According to DFT-PBEsol, cleavage through a sheet of Ni on Fe sites in the (110) plane of Fe (Im-3m) (4.55 Ni per nm² or 1 per 4 primitive cells of the plane, neutral cell, cut between atomic planes 1.97 Å apart, with Ni on the relaxed surface after cleaving) has a Ni Bader charge of -0.36 e, a nearest Ni–Fe separation of 2.36 Å, a Ni height above the topmost host atom of -0.12 Å and a Ni magnetic moment of 0.84 μ_B.